First-principles data

At the HSE06-D3(BJ)//r²SCAN+rVV10 level, the ligand transfer F* + Zn(CH3)2 → CH3* + ZnF(CH3), which hands CH3 to a top Sc atom (originally bonded to 5 F) on ScF3(100) at its fivefold site (1.62 nm² cell) (remark: not checked against measurements; the product has a lower form) shows a reaction energy from the separated reactants to the separated products of 2.09 eV.

According to RPBE//rev-vdW-DF2, *H2O → *OH + *H on the Si/Ti-terminated Ti5Si3(0001) facet (remark: not checked against measurements; the program warned about an electronic state) has a reaction energy for separately adsorbed reactants and products of -2.42 eV.

According to rev-vdW-DF2, the decomposition of HCl* to Cl* and H* on the (100) surface of RuAl, Al-terminated and precovered with 5.6 Cl per nm² (slab cell with a surface area of 1.07 nm²) (remark: not checked against measurements; an adsorbed state may be short-lived; the search may have missed a lower arrangement of the layer) has a reaction energy for separately adsorbed reactants and products of -1.01 eV.

At the rev-vdW-DF2 level, CO2* → CO* + O* on Al/Cu-terminated η2-CuAl(001) (axes b < c < a) (remark: not checked against measurements) shows a reaction energy for separately adsorbed reactants and products of 0.27 eV.

At the optB88-vdW//rev-vdW-DF2 level, the elementary step Rh(acac)(CO)* → Rh(CO)* + acac* over Rh(100) (acac: acetylacetonate) (remark: this method puts whole depositions too far uphill) shows a reaction energy for separately adsorbed reactants and products of 0.40 eV.

According to optB88-vdW//rev-vdW-DF2, the reaction Zr(CH3CH(CH2)CH3)CpCl2* → ZrCpCl2* + CH3CH(CH2)CH3* on Al-terminated D023-ZrAl3(110) (remark: this method puts whole depositions too far uphill) has a reaction energy for separately adsorbed reactants and products of -0.80 eV.

According to optB88-vdW//rev-vdW-DF2, the reaction Al(CH3CH(CH2)CH3)(Cp)* → Al(Cp)* + CH3CH(CH2)CH3* on Al/Cu-terminated θ-CuAl2(101) (remark: this method puts whole depositions too far uphill) has a reaction energy for separately adsorbed reactants and products of -0.12 eV.

At the rev-vdW-DF2 level, the reaction SiH3Cl* → SiH3* + Cl* on Si-terminated PtSi(011) (axes b < a < c) precovered with 3.8 CH3 per nm² (slab cell with a surface area of 1.58 nm²) (remark: not checked against measurements) shows a reaction energy for separately adsorbed reactants and products of -1.39 eV.

According to r²SCAN+rVV10//rev-vdW-DF2, the reaction CH2CHCH* → CHCHCH* + H* on Ni-terminated δ-Ni2Si(100) (axes b < a < c) precovered with 15.3 Si per nm² (slab cell with a surface area of 1.05 nm²) (remark: not checked against measurements; the surface itself rearranges) has a reaction energy for separately adsorbed reactants and products of 0.36 eV.

According to r²SCAN+rVV10, the etch step (*Cl)3(*O)(*OH)ZrCl → the surface without it + ZrCl4(g) (ZrCl4 leaving; once the site has reacted with 4 HCl) on clean monoclinic ZrO2(001) surface (A_cell = 1.07 nm²) (remark: not checked against measurements; the surface is metastable, as it has a lower form) has a net energy change of the reaction ending in isolated products of 2.65 eV.

According to rev-vdW-DF2, CH3CCHC* → CH2CCHC* + H* on Ir(100) (remark: not checked against measurements) has a reaction energy for separately adsorbed reactants and products of -0.16 eV.

According to r²SCAN+rVV10, the reaction F* + H* → HF(g) (recombinative desorption) at two bonded surface atoms (Si-F and C-H) on otherwise H-covered 4H-SiC(11-20) (1.07 nm² cell) (remark: not checked against measurements) has an E(separated products) − E(initial state) of 4.56 eV, an energy of reaction to the adsorbed products, without desorption of 3.93 eV and a desorption energy of the gaseous byproduct of 0.63 eV.

According to HSE06-D3(BJ)//r²SCAN+rVV10, the reaction In (second layer) + Si (top layer) → In (top layer) + Si (second layer) (direct exchange between the top two layers; the two bonded atoms swap places directly, with no adatom or vacancy to help) on clean Si(001)-(2×1) under +3.0% biaxial strain (in-plane supercell area 2.51 nm²) (remark: not checked against measurements; a bare dimer is flat rather than buckled in some state; its electronic state is in doubt; on this stretched face a flat dimer may be lower) has an energy of the products relative to the reactants of -0.68 eV.

According to r²SCAN+rVV10//rev-vdW-DF2, the dissociation of adsorbed HF into adsorbed F and H on Al-terminated Ni2Al3(10-11) (remark: not checked against measurements) has a reaction energy for separately adsorbed reactants and products of -2.26 eV.

According to PBE0-D3(BJ) on r²SCAN+rVV10 geometries, the reaction Zr-O + HCl → Zr-Cl + H-O of one molecule with one Zr-O bond in a-Zr2Al2O7 (3-bond average, typical sites) (remark: the same calculation in r2SCAN+rVV10 missed its lab check on reaction energies; a learned potential made the glass; the search is unsure in glasses with a metal; many such bonds gave no path; at some sites the attacked bond doesn't fully break; at some sites it includes a lasting rearrangement of the glass) has a reaction energy ΔE referenced to the isolated molecule and the bare glass, negative if favorable of 1.80 eV.

At the rev-vdW-DF2 level, the reaction SiI2N(C(CH3)(NCH3))(CH3)* → SiIN(C(CH3)(NCH3))(CH3)* + I* on Ni/Si-terminated NiSi(010) (axes b < a < c) (remark: not checked against measurements) shows a reaction energy for separately adsorbed reactants and products of -0.54 eV.

At the optB88-vdW//rev-vdW-DF2 level, cleavage of NH2* into NH* and H* on Ru(10-15) with 8.9 NH per nm² preadsorbed (slab cell with a surface area of 1.35 nm²) (remark: not checked against measurements; the layer rearranges into a higher form than its reference, and a lower one may exist) shows a reaction energy for separately adsorbed reactants and products of 0.46 eV.

At the r²SCAN+rVV10 level, the reaction BCl* → B* + Cl* (decomposition of an adsorbed fragment; the group's Cl moves to a surface Ge atom that is bonded to its site) bridging neighbouring atoms of two dimers in one row (Si and Si) on otherwise clean Si0.5Ge0.5(001)-2×1 with its in-plane lattice constant fixed to that of Si (strain −2.0%) (in-plane supercell area 2.36 nm²) (remark: not checked against measurements; one random arrangement of the alloy; the reference surface relaxed to a lower form) shows a ΔE to the best-site product found of 0.21 eV.

At the RPBE//rev-vdW-DF2 level, the reaction Ta((CH3)3CN)(N(CH3)2)3(NH2)* + H* → Ta((CH3)3CN)(N(CH3)2)2(NH2)* + HN(CH3)2* on N-terminated ε-TaN(10-11) (remark: this method puts whole depositions too far uphill) shows a reaction energy for separately adsorbed reactants and products of -1.35 eV.

According to rev-vdW-DF2, C2H4(ads) → 2 CH2(ads) on CoSi2(110) with Co/Si termination (remark: not checked against measurements) has a reaction energy for separately adsorbed reactants and products of -0.17 eV.

At the rev-vdW-DF2//r²SCAN+rVV10 level, the etch step (*Ge)3GeBr + Cl2(g) → (*Ge)2GeBrCl + *GeCl (Cl2 breaking the Ge-Ge back bond) on Ge(111), with one Br on each top Ge atom (1.25 nm² cell) (remark: not checked against measurements; other bonds change too) shows a reaction energy relative to the separated reactants of -0.72 eV.

According to r²SCAN+rVV10//rev-vdW-DF2, the reaction PtO(CH2CHCH2)* → PtO* + CH2CHCH2* on Pt(111) (remark: this method puts whole depositions too far uphill) has a reaction energy for separately adsorbed reactants and products of -0.07 eV.

According to r²SCAN on r²SCAN+rVV10 geometries, the reaction Si-N + HCl → Si-Cl + H-N of one molecule with one Si-N bond in a-Si2N2O (at a typical 1.72 Å bond making Si–N–Si angles of 118° and 128°, target Si bonded to 4 N, leaving N to 3 Si) (remark: the same calculation in r2SCAN+rVV10 missed its lab check on reaction energies; a learned potential made the glass; other bonds change too; the molecule splits at another bond first; the attacked bond doesn't fully break) has a reaction energy ΔE referenced to the isolated molecule and the bare glass, negative if favorable of 1.75 eV.

According to r²SCAN+rVV10, the reaction Si-O + CH3OH → Si-OCH3 + H-O of one molecule with one Si-O bond in a-Zn2SiO4 (3-bond average, typical sites) (remark: this method missed its lab check on reaction energies; a learned potential made the glass; the search is unsure in glasses with a metal; at some sites the attacked bond doesn't fully break; at some sites it includes a lasting rearrangement of the glass) has a reaction energy ΔE referenced to the isolated molecule and the bare glass, negative if favorable of 1.85 eV.

At the r²SCAN+rVV10 level, the etch step (*Si)2(*SiI)SiI + Cl(g) → (*Si)2SiICl + *SiI• (Cl• breaking the Si-Si dimer bond) on Si(100) 2×1 with both atoms of every dimer bearing one I (1.18 nm² slab cell) (remark: not checked against measurements; includes the strain of a crowded layer; other bonds change too; the product isn't quite the equation's; without the halogen atom's spin-orbit coupling) shows an energy change of reaction from isolated reactants to product, best site found of -0.67 eV.

According to rev-vdW-DF2, the reaction HfH(cyclo[CCHCHCHCH])(Cp)* → HfH(Cp)* + cyclo[CCHCHCHCH]* on Hf/N-terminated HfN(100) (remark: this method puts whole depositions too far uphill) has a reaction energy for separately adsorbed reactants and products of 1.10 eV.

According to RPBE//rev-vdW-DF2, the reaction MoCp2Cl* + AlH3Cl* → MoHCp2Cl* + AlH2Cl* on Mo(110) (remark: this method puts whole depositions too far uphill; an adsorbate's ring lies on the surface, and has nearly left its metal; a bond is so stretched that an adsorbate may be little more than its pieces) has a reaction energy for separately adsorbed reactants and products of -0.49 eV.

At the r²SCAN+rVV10//rev-vdW-DF2 level, the reaction ZrCpCl3* + Si* → ZrCpCl2* + SiCl* on Si-terminated ZrSi2(021) (axes c < a < b) (remark: this method puts whole depositions too far uphill) shows a reaction energy for separately adsorbed reactants and products of -0.71 eV.

At the r²SCAN+rVV10//rev-vdW-DF2 level, the SiCl4* → SiCl3* + Cl* step on Mo3Si(110) with Si termination and 4.4 Cl per nm² preadsorbed (slab cell with a surface area of 1.35 nm²) (remark: not checked against measurements) shows a reaction energy for separately adsorbed reactants and products of -1.24 eV.

According to HSE06-D3(BJ)//r²SCAN+rVV10 with a ωB97M-V cluster correction, the etch step (*O)2Si(OH)2 + H2O(g) → (*O)Si(OH)3 + *OH (H2O breaking the Si-O back bond, with a neighbouring group of the surface as the proton's relay; once the site has reacted with 1 H2O) on amorphous SiO2 surface with 1.4 free OH/nm² (initial d(Si-O) = 1.61, 1.63, 1.63, 1.64 Å at the reacting Si, 1.63 Å bond broken, cell area 1.45 nm²) (remark: not checked against measurements; one patch of a glass that a learned potential made; one site of one small amorphous model; other bonds change too; the surface is metastable, as it has a lower form) has a product energy relative to the separated reactants of 0.46 eV.

At the HSE06-D3(BJ)//r²SCAN+rVV10 level, the etch step (*N)3SiF + HF(g) + NH3(g) → (*N)2SiF2 + *NH + NH3(g) (HF breaking the Si-N back bond, with NH3 as the proton's relay) on amorphous Si3N4 with surface concentrations [F] = 4.3 nm⁻² and [NH] = 4.3 nm⁻² (Si center, neighbors before reaction F (1.58 Å), N (1.73 Å), N (1.77 Å) and N (1.80 Å), scission of the 1.80 Å bond, 1.16 nm² cell) (remark: not checked against measurements; its edge-sharing tetrahedra may be unusually reactive; one patch of a glass that a learned potential made; one site of one small amorphous model; the surface is metastable, as it has a lower form) shows a reaction energy from separated reactants to separated products of -1.90 eV, a ΔE_rxn from isolated reactants to adsorbed products (before desorption) of -2.50 eV and a desorption energy E_des of the volatile product of 0.60 eV.

At the RPBE//rev-vdW-DF2 level, the fragmentation of surface-bound AlH(CH3)2 into AlH(CH3) and CH3 adsorbates on Al-terminated Al3Ti(110) after preadsorption of 15.0 × 10¹⁴ F atoms/cm² (slab cell with a surface area of 1.4 nm²) (remark: this method puts whole depositions too far uphill; the surface itself rearranges; an adsorbed state may be short-lived; the layer rearranges into a lower form than its reference; the layer has a lower arrangement that the search missed; may include a further rebuilding of the surface) shows a reaction energy for separately adsorbed reactants and products of -1.62 eV.